- Al2PtNi in #119: vdW-DF3-opt1 density of states within about 0.2 eV of the Fermi level 0.236 states/eV per atom, mean Fermi velocity 7.842 10⁵ m/s
- GaSn2Zr in #139: HSEsol density of states within about 0.2 eV of the Fermi level 0.629 states/eV per atom, mean Fermi velocity 5.022 10⁵ m/s, elastic constant C11 106.1 GPa, elastic constant C12 110.0 GPa, elastic constant C13 70.85 GPa, elastic constant C33 122.3 GPa
- CaAg2Ga3 in P6/mmm, on the lattice of CaCu2Ga3: DFT-PBEsol density of states within about 0.2 eV of the Fermi level 0.234 states/eV per atom
- MoZr2C2N in #164: DFT (r2SCAN) density of states within about 0.2 eV of the Fermi level 0.314 states/eV per atom, Drude plasma energy (mean over directions) 3.628 eV, Drude plasma energy (in the basal plane) 4.110 eV, Drude plasma energy (along c) 2.386 eV, resistivity times mean free path, ρλ (mean over directions) 16.49 10⁻¹⁶ Ω m², resistivity times mean free path, ρλ (in the basal plane) 13.24 10⁻¹⁶ Ω m²
- GaNi2Ti3 in #123: vdW-DF-cx density of states within about 0.2 eV of the Fermi level 1.081 states/eV per atom
- Pb2RuSrO6 in #148: DFT (r2SCAN) density of states within about 0.2 eV of the Fermi level 0.215 states/eV per atom, spin polarisation near the Fermi level 99.46 %, largest spin moment on one atom 1.348 μB
- Mg4IrRhSn2 in P-6m2: HISS density of states within about 0.2 eV of the Fermi level 0.304 states/eV per atom
- Ru4W3Ta2 in #164, on the lattice of Ta2W3Mo4: AM05 (remark: doubtful) density of states within about 0.2 eV of the Fermi level 1.189 states/eV per atom
- PbSiCSn in #156: DFT (r2SCAN) density of states within about 0.2 eV of the Fermi level 0.307 states/eV per atom, mean Fermi velocity 7.948 10⁵ m/s
- AlCuRu2 in #225: OFR2 density of states within about 0.2 eV of the Fermi level 1.204 states/eV per atom, mean Fermi velocity 3.590 10⁵ m/s
- ordered CaSnSb0.5P0.5 in #99: DFT-PBEsol density of states within about 0.2 eV of the Fermi level 0.234 states/eV per atom, shear modulus (Hill average) 22.82 GPa, Young's modulus (Hill average) 58.21 GPa, elastic constant C11 75.91 GPa, elastic constant C12 48.27 GPa, elastic constant C13 17.90 GPa
- Hf3Si in #221, on the lattice of Ti3Si: DFT (LDA) density of states within about 0.2 eV of the Fermi level 0.812 states/eV per atom, mean Fermi velocity 4.744 10⁵ m/s